First-principles data

cubic perovskite TiSrO3 (+2.4% biaxial strain in (001), no Poisson relaxation) was studied in GW (G0W0@PBE), where its calculated band gap equals 2.98 eV. Experimentally, unstrained TiSrO3 (Pm-3m) has a band gap of 3.2 eV (bulk).
Cu2ScLiO4 (P4/mmm) was studied in DFT (PBE), where its density of states within about 0.4 eV of the Fermi level equals 0.202 states/eV per atom.